We ran revTPSS on RuIr3S8 (space group R-3, no. 148) and found that its computed band gap Eg is 0.0 eV.

We ran r²SCAN on MgNiSi (space group Pnma) and found that its atomic volume is 14 Å³/atom.